Formula	Symmetry	Theory	Result
(NH4)2Pd(C2O4)2·2H2O	P21/c	r²SCAN+rVV10	formation energy -0.91 eV per atom
intermetallic NiIr5Ga4	P4/mmm	r2SCAN meta-GGA	plasma frequency 4.03 eV; rms Fermi velocity 4.96 ×10⁵ m/s; resistivity times mean free path 18.9 ×10⁻¹⁶ Ω m²; lowest plasma frequency 3.07 eV; highest plasma frequency 4.43 eV; resistivity times mean free path along best axis 15.0 ×10⁻¹⁶ Ω m²
TiFeSn	Pnma	r2SCAN meta-GGA	states at the Fermi level per eV per atom of its element (Ti 3d) 0.60; states at the Fermi level per eV per atom of its element (Fe 3d) 0.40; states at the Fermi level per eV per atom of its element (Sn 5s) 0.005; states at the Fermi level per eV per atom of its element (Sn 5p) 0.10
C12H18Co3N4O18	P-1	r²SCAN+U+rVV10	electron density of states mass 8.3 m_e; effective density of conduction states at 300 K 6e+20 per cm³; distance to the next conduction band of its spin 0.08 eV; distance to the conduction bottom of the other spin 0.01 eV; hole mass 12 m_e; hole density of states mass 7.0 m_e